DFT results

silver telluride (Ag2Te) (Cmcm) | evGW0@r²SCAN | computed Eg^dir 0.981 eV
Si2CN4 (Aea2), +1.5% shear deformation between [001] and [100] | DFT-HSE06 | computed Eg^dir 5.824 eV
Ca4Cd2SbAsBi2 (Cm) | RS-DDH | computed Eg^dir 0.662 eV
GaAl2Sb3 (C2221) | DFT-HSE06 | computed Eg^dir 1.554 eV